DFT results

According to RPBE, a (111)-oriented surface of CaF2-type nickel disilicide (remark: on (111), next to Si) has a RPBE energy barrier for dissociative chemisorption of H2(g) of 1.24 eV, an ETS for H2 dissociation in RPBE of 1.24 eV and a final-state energy EFS for H2 dissociation (adjacent fragments, RPBE) of -0.21 eV.